## a-InGaZnO4, O atom (of a hydroxyl; neighbours Ga at 1.86 Å (which has 4 O), Zn at 2.04 Å (4 O), Zn at 2.48 Å (5 O); H at 0.985 Å; 0.99 Å from the defect) at interstitial H (charge +1; as a hydroxyl; nearest metals Zn at 2.3 Å, Ga at 2.5 Å, Zn at 2.6 Å, Ga at 2.7 Å and Zn at 3.4 Å)
HSE06 ΔSCF on r2SCAN geometries results
remark: a learned potential made the glass; without the cell's charged background, about 0.2 eV higher per unit of positive charge
O 1s BE shift vs. mean O BE of the defect-free film: 1.52 eV

## α-cristobalite SiO2(101) surface with 4.9 NH2/nm², reaction N-H* + SiCl4 → N-SiCl3* + HCl (first ligand exchange), periodic cell with a 1.63 nm² cross section
HSE06-D3(BJ)//r2SCAN+rVV10 results
remark: r2SCAN+rVV10 missed its lab check on barriers; the surface is metastable, as it has a lower form
forward barrier from the adsorbed state: 0.29 eV
ΔETS (vs. separated reactants): -0.24 eV
transition-state energy relative to the adsorbed products: 0.18 eV
effective activation barrier E_eff (maximum height of any state above any preceding state, desorption included): 0.31 eV

## hydroxylated monoclinic HfO2(-111), with 2.3 terminal OH and 2.3 bridging OH per nm², C atom (in CO2; bonded to 2 O, and to O of the surface) of reacted CO2 (turned into CHO3 (with OH from the slab, on Hf)), coverage 0.76 per nm²
PBEsol ΔSCF on r2SCAN+rVV10 geometries results
remark: its lab check passed, but had no case like this; other products may be lower; less sure, as electrons probably drifted into a level that the hole pulls down
C 1s core-level binding energy (CLBE, from the surface's pre-adsorption vacuum level, aligned to one measured peak): 295.07 eV